{"formula": "diamond cubic Si", "sg": "Fd-3m", "case": "Bi on Si's site next to Sb on Si's site, net spin 1 μB at charge +1 and 0 μB at charge 0", "xc": "HSE06 + one-dimensional multiphonon theory", "remark": "it has rearranged away from the named sites; the pair isn't bound at some charges; one vibration describes it poorly; from an extrapolated curve; near or past the s-wave limit, so it only shows fast capture; such values missed their lab check badly, and real capture can be far faster", "direct MPE electron capture cross section at 300 K (initial charge +1) [cm²]": 3.9e-12, "direct MPE electron capture cross section at 150 K (initial charge +1) [cm²]": 1.1e-11, "direct MPE electron capture cross section at 450 K (initial charge +1) [cm²]": 2.1e-12, "Cn (300 K, direct multiphonon capture, defect charge q = +1 before capture) [cm³/s]": 8e-05, "activation energy of the electron capture cross-section near 300 K, charge state +1 [eV]": -0.04}
{"formula": "monoclinic ZrO2", "case": "Pb substitutional on Zr (PbZr), total spin moment of 0 μB in the 0 charge state and 1 μB in the -1 charge state", "xc": "HISS + one-dimensional multiphonon theory with HSE06 coupling", "remark": "one charge is never the lowest (negative U); such values missed their lab check badly, and real capture can be far faster", "direct MPE electron capture cross section at 300 K (initial charge 0) [cm²]": 3.6e-16}
{"formula": "wurtzite GaN", "case": "P-F pair (P_N–F_i), total spin moment of 1 μB in the 0 charge state and 0 μB in the -1 charge state", "xc": "HISS + one-dimensional multiphonon theory with HSE06 coupling", "remark": "one charge is never the lowest (negative U); such values missed their lab check badly, and real capture can be far faster", "direct MPE electron capture cross section at 300 K (initial charge 0) [cm²]": 3.3e-20, "direct multiphonon hole capture cross-section at 300 K, charge state -1 [cm²]": 6.8e-15}
{"formula": "monoclinic HfO2", "sg": "P21/c", "case": "F on O's site next to In on Hf's site, on the O site with 3 Hf neighbours at a mean 2.08 Å, net spin 1 μB at charge -1 and 0 μB at charge -2", "xc": "DD-r2SCAN + one-dimensional multiphonon theory with HSE06 coupling", "remark": "one charge is never the lowest (negative U); it has rearranged away from the named sites; one vibration describes it poorly; from an extrapolated curve; such values missed their lab check badly, and real capture can be far faster", "direct MPE electron capture cross section at 300 K (initial charge -1) [cm²]": 1.9e-16}
{"formula": "BN", "sg": "F-43m", "case": "C on N's site, net spin 1 μB at charge 0 and 0 μB at charge -1", "xc": "HSE06 + one-dimensional multiphonon theory", "remark": "from an extrapolated curve; near or past the s-wave limit, so it only shows fast capture; such values missed their lab check badly, and real capture can be far faster", "direct multiphonon hole capture cross-section at 300 K, charge state -1 [cm²]": 5.1e-13, "direct multiphonon hole capture cross-section at 150 K, charge state -1 [cm²]": 1e-12, "direct multiphonon hole capture cross-section at 450 K, charge state -1 [cm²]": 3.5e-13, "nonradiative hole capture coefficient at 300 K, direct multiphonon emission, for a centre initially in charge state -1 [cm³/s]": 5.9e-06, "Ea of the hole-capture cross-section σp(T) around 300 K (initial charge state q = -1) [eV]": -0.03}
{"formula": "InGaZnO4", "sg": "P2/m", "case": "Sn-W pair (SnGa–WIn), ordered cation arrangement, at the In site with 6 O nearest neighbours, mean distance 2.19 Å, net magnetization 1 μB in charge state +3 and 2 μB in charge state +2", "xc": "HISS + one-dimensional multiphonon theory with HSE06 coupling", "remark": "the same atoms are lower as another defect; the pair isn't bound at some charges; from an extrapolated curve; other routes probably dominate; such values missed their lab check badly, and real capture can be far faster", "direct MPE electron capture cross section at 300 K (initial charge +3) [cm²]": 1.3e-15}
{"formula": "c-In2O3", "case": "N-vacancy pair (NO–VO), total spin moment of 1 μB in the +2 charge state and 0 μB in the +1 charge state, with a metastable structure in the +2 charge state", "xc": "HISS + one-dimensional multiphonon theory with HSE06 coupling", "remark": "one charge is never the lowest (negative U); other routes probably dominate; such values missed their lab check badly, and real capture can be far faster", "direct MPE electron capture cross section at 300 K (initial charge +2) [cm²]": 2e-16}
{"formula": "monoclinic Ga2O3", "case": "Ca-vacancy pair (CaGa–VO), mean bond lengths 2.00 Å to the 6 O neighbours of the Ga site and 1.87 Å to the 3 Ga neighbours of the O site, net magnetization 1 μB at charge 0 and 0 μB at charge -1, metastable configuration of charge 0", "xc": "HISS + one-dimensional multiphonon theory with HSE06 coupling", "remark": "one charge is never the lowest (negative U); the host also self-traps holes; other routes probably dominate; such values missed their lab check badly, and real capture can be far faster", "direct multiphonon hole capture cross-section at 300 K, charge state -1 [cm²]": 7.1e-19}
{"formula": "alpha-Al2O3", "sg": "R-3c", "case": "Ge-vacancy pair (GeAl–VO), total spin moment of 0 μB in the +1 charge state and 1 μB in the 0 charge state", "xc": "DD-r2SCAN + one-dimensional multiphonon theory with HSE06 coupling", "remark": "other routes probably dominate; depends on where the coupling is taken; such values missed their lab check badly, and real capture can be far faster", "direct MPE electron capture cross section at 300 K (initial charge +1) [cm²]": 6e-19}
{"formula": "antiferrodistortive SrTiO3", "case": "vacancy on the Ti sublattice (VTi), total spin moment of 1 μB in the -1 charge state and 0 μB in the -2 charge state, with a metastable structure in the -1 charge state", "xc": "HSE06 + one-dimensional multiphonon theory", "remark": "one charge is never the lowest (negative U); depends on the cell's size; may include a distortion of the host itself; such values missed their lab check badly, and real capture can be far faster", "direct MPE electron capture cross section at 300 K (initial charge -1) [cm²]": 1.4e-18, "direct MPE electron capture cross section at 150 K (initial charge -1) [cm²]": 3.9e-19, "direct MPE electron capture cross section at 450 K (initial charge -1) [cm²]": 3.8e-18, "Cn (300 K, direct multiphonon capture, defect charge q = -1 before capture) [cm³/s]": 1.6e-11, "activation energy of the electron capture cross-section near 300 K, charge state -1 [eV]": 0.06}
{"formula": "cubic Y2O3", "case": "Zr substitutional on Y (ZrY), 6-fold O-coordinated Y site, mean distance 2.28 Å, total magnetic moment 0 μB for q = +1 and 1 μB for q = 0, metastable configuration for q = +1", "xc": "HISS + one-dimensional multiphonon theory with HSE06 coupling", "remark": "from an extrapolated curve; near or past the s-wave limit, so it only shows fast capture; such values missed their lab check badly, and real capture can be far faster", "direct MPE electron capture cross section at 300 K (initial charge +1) [cm²]": 5.3e-14}
{"formula": "4H-SiC", "case": "Be-Ti pair (BeSi–TiSi), at the h site of Si and the k site of Si, spin moment 2 μB in charge state 0 and 1 μB in charge state -1", "xc": "HISS + one-dimensional multiphonon theory with HSE06 coupling", "remark": "the spin is unsure; from an extrapolated curve; near or past the s-wave limit, so it only shows fast capture; such values missed their lab check badly, and real capture can be far faster", "direct multiphonon hole capture cross-section at 300 K, charge state -1 [cm²]": 6.2e-13}
{"formula": "wurtzite ZnO", "sg": "P6_3mc", "case": "Ir substitutional on Zn (IrZn), total spin moment of 2 μB in the +1 charge state and 3 μB in the 0 charge state", "xc": "HISS + one-dimensional multiphonon theory with HSE06 coupling", "remark": "a lower electronic state was found; one vibration describes it poorly; from an extrapolated curve; other routes probably dominate; such values missed their lab check badly, and real capture can be far faster", "direct multiphonon hole capture cross-section at 300 K, charge state 0 [cm²]": 3.6e-24}
{"formula": "periclase (MgO)", "case": "Au substitutional on Mg (AuMg), total spin moment of 0 μB in the +3 charge state and 1 μB in the +2 charge state", "xc": "HISS + one-dimensional multiphonon theory with HSE06 coupling", "remark": "other routes probably dominate; the repulsion is overstated; such values missed their lab check badly, and real capture can be far faster", "direct multiphonon hole capture cross-section at 300 K, charge state +2 [cm²]": 2.2e-24}
{"formula": "anatase (TiO2)", "case": "Zn substitutional on Ti (ZnTi), total spin moment of 2 μB in the +2 charge state and 1 μB in the +1 charge state", "xc": "r2SCAN + one-dimensional multiphonon theory with HSE06 coupling", "remark": "the same atoms are lower as another defect; one charge would lose its carrier to a band; from an extrapolated curve; other routes probably dominate; such values missed their lab check badly, and real capture can be far faster", "direct MPE electron capture cross section at 300 K (initial charge +2) [cm²]": 8.2e-22}
{"formula": "rutile SnO2", "case": "Ca substitutional on Sn (CaSn), total spin moment of 1 μB in the -1 charge state and 0 μB in the -2 charge state", "xc": "HISS + one-dimensional multiphonon theory with HSE06 coupling", "remark": "from an extrapolated curve; near or past the s-wave limit, so it only shows fast capture; such values missed their lab check badly, and real capture can be far faster", "direct multiphonon hole capture cross-section at 300 K, charge state -2 [cm²]": 6.5e-13}
{"formula": "beta-Si3N4", "case": "Al-Si pair (AlSi–SiN), nitrogen site having 3 silicon neighbours, mean distance 1.73 Å, excess of spin-up over spin-down worth 1 μB at charge +1 and 0 μB at charge 0", "xc": "DD-r2SCAN + one-dimensional multiphonon theory with HSE06 coupling", "remark": "one charge is never the lowest (negative U); the pair isn't bound at some charges; such values missed their lab check badly, and real capture can be far faster", "direct multiphonon hole capture cross-section at 300 K, charge state 0 [cm²]": 4e-21}
{"formula": "wurtzite AlN", "sg": "P63mc", "case": "Al on N's site, net spin 2 μB at charge +2 and 3 μB at charge +1", "xc": "DD-r2SCAN + one-dimensional multiphonon theory with HSE06 coupling", "remark": "other routes probably dominate; such values missed their lab check badly, and real capture can be far faster", "direct MPE electron capture cross section at 300 K (initial charge +2) [cm²]": 6.3e-24}
{"formula": "hexagonal La2O3", "sg": "P-3m1", "case": "C substitutional on O (CO), total spin moment of 0 μB in the +6 charge state and 1 μB in the +5 charge state, with a metastable structure in the +6 charge state", "xc": "r2SCAN + one-dimensional multiphonon theory with HSE06 coupling", "remark": "one charge is never the lowest (negative U); an unsure charge correction; the host also self-traps holes; other routes probably dominate; the repulsion is overstated; such values missed their lab check badly, and real capture can be far faster", "direct multiphonon hole capture cross-section at 300 K, charge state +5 [cm²]": 1.4e-24}
{"formula": "α-quartz SiO2", "sg": "P3221", "case": "Ge on Si's site next to interstitial H, net spin 1 μB at charge 0 and 0 μB at charge -1", "xc": "HSE06 + one-dimensional multiphonon theory", "remark": "it has rearranged away from the named sites; one charge is never the lowest (negative U); such values missed their lab check badly, and real capture can be far faster", "direct MPE electron capture cross section at 300 K (initial charge 0) [cm²]": 1.9e-18, "direct MPE electron capture cross section at 150 K (initial charge 0) [cm²]": 1.2e-18, "direct MPE electron capture cross section at 450 K (initial charge 0) [cm²]": 4e-18, "Cn (300 K, direct multiphonon capture, defect charge q = 0 before capture) [cm³/s]": 3.2e-11, "activation energy of the electron capture cross-section near 300 K, charge state 0 [eV]": 0.03}
{"formula": "zinc-blende GaAs", "case": "O substitutional on As (OAs), total spin moment of 0 μB in the +1 charge state and 1 μB in the 0 charge state", "xc": "HSE06 + one-dimensional multiphonon theory", "remark": "one charge is never the lowest (negative U); such values missed their lab check badly, and real capture can be far faster", "direct multiphonon hole capture cross-section at 300 K, charge state 0 [cm²]": 7.8e-19, "direct multiphonon hole capture cross-section at 150 K, charge state 0 [cm²]": 3.1e-21, "direct multiphonon hole capture cross-section at 450 K, charge state 0 [cm²]": 1.2e-17, "nonradiative hole capture coefficient at 300 K, direct multiphonon emission, for a centre initially in charge state 0 [cm³/s]": 1.2e-11, "Ea of the hole-capture cross-section σp(T) around 300 K (initial charge state q = 0) [eV]": 0.19}
{"formula": "zinc-blende GaP", "sg": "F-43m", "case": "Si on P's site, net spin 1 μB at charge 0 and 0 μB at charge -1", "xc": "HISS + one-dimensional multiphonon theory with HSE06 coupling", "remark": "from an extrapolated curve; near or past the s-wave limit, so it only shows fast capture; such values missed their lab check badly, and real capture can be far faster", "direct multiphonon hole capture cross-section at 300 K, charge state -1 [cm²]": 9.7e-13}
{"formula": "diamond-cubic Ge", "case": "C-P pair (CGe–PGe), total spin moment of 0 μB in the +1 charge state and 1 μB in the 0 charge state", "xc": "HSE06 + one-dimensional multiphonon theory", "remark": "a lower electronic state was found; the pair isn't bound at some charges; the carrier changes its orbital on the way; one vibration describes it poorly; other routes probably dominate; such values missed their lab check badly, and real capture can be far faster", "direct multiphonon hole capture cross-section at 300 K, charge state 0 [cm²]": 5.3e-19, "direct multiphonon hole capture cross-section at 150 K, charge state 0 [cm²]": 6.9e-21, "direct multiphonon hole capture cross-section at 450 K, charge state 0 [cm²]": 2e-18, "nonradiative hole capture coefficient at 300 K, direct multiphonon emission, for a centre initially in charge state 0 [cm³/s]": 9.9e-12, "Ea of the hole-capture cross-section σp(T) around 300 K (initial charge state q = 0) [eV]": 0.11}